Calculated properties

When HI₅Mo₃O (C2/c) is calculated with r2SCAN meta-GGA, the G-modulus is 6 GPa and the Young's modulus E is 15 GPa.

When F₆NiPb₂ (P4₂/ncm) is calculated with r2SCAN+U, the largest atom-resolved magnetic moment is 1.73 μ_B, the saturation magnetic polarisation Js is 0.00 T and the energy advantage of parallel spin alignment over the best alternative arrangement is -42 meV per magnetic atom.

We ran r2SCAN meta-GGA on BiCLa₃ (001) (Pnma) and found that its E_vac − EF is 2.57 eV.

When Ba₂₃BeO₃₀Sr₆ (P1) is calculated with PBE0, the formation energy per atom is -2.60 eV per atom.

When Bi₄O₈TeY₂ (010) (Cmmm) is calculated with r2SCAN+rVV10, the γ_surf is 0.43 J/m^2.

When BiKSe₂ (C2/c) is calculated with r2SCAN+rVV10, the net magnetization is 0.00 μB/atom.

We ran r2SCAN meta-GGA on Hf3GaC2 (P63/mmc) and found that its equilibrium crystal shape (ECS) elongation is 1, its ECS flatness is 1.09, its Wulff area ratio A_{hkl}/A_total for the dominant form is 41 %, its Wulff-averaged surface energy is 2.44 J/m^2, its formation energy of a 5 nm nanoparticle is -0.653 eV per atom and its sphericity Ψ of the equilibrium particle shape is 0.94.

When Ni₆O₉Sc₂ (21̄1̄2) (P3̄1m) is calculated with r2SCAN+U, the E_vac − E_VBM is 5.16 eV.

We ran HSE06 hybrid DFT on AgZn2GaTe4 (I-42m) and found that its theoretical minimum direct energy gap is 1.66 eV.

When C₄HfTi₅ (C2/m) is calculated with r2SCAN meta-GGA, the formation energy per atom is -0.81 eV per atom.

We ran r2SCAN meta-GGA on Al₄C₄Si (Pmmn) and found that its ρ_calc is 3.05 g/cc, its energy relative to competing phases is 49 meV/atom and its E_coh per atom is 5.69 eV per atom. When Al4C4Si (hexagonal, P63mc) is measured, the density is 3.03 g/cm³.

When O₆Sc₂W (P3̄1m) is calculated with r2SCAN meta-GGA, the formation energy per atom is -3.10 eV per atom.

When AlAsGeO₆ (Pc) is calculated with G₀W₀@r2SCAN (with r2SCAN's spin-orbit coupling added), the minimum vertical band gap from one-shot GW with spin-orbit coupling is 4.28 eV and the theoretical difference between the direct and fundamental band gaps (G0W0+SOC) is 0.00 eV.

When Al₂MgO₄ spinel (ion: Cu, by: interstitial, directions: 1) is calculated with HSE06 (on a learned potential's structures, which DFT didn't relax again where its forces were small, with any size correction from that potential's own relaxations, and in HSE06's lattice) (remark: here with no correction for the supercell's size), the HSE06 migration barrier of interstitial Cu along the lowest-energy path is 0.23 eV.

When Ru2O2F5 (P-1) is calculated with r2SCAN meta-GGA, the largest atom-resolved magnetic moment is 1.05 μ_B and the saturation magnetic polarisation Js is 0.00 T.

We ran r2SCAN meta-GGA on N₉Ra₂Zr₆ (P1̄) and found that its ρ_calc is 7.07 g/cc, its energy relative to competing phases is 3 meV/atom, its E_coh per atom is 6.36 eV per atom and its electronic DOS g(EF) is 0.19 per eV per atom.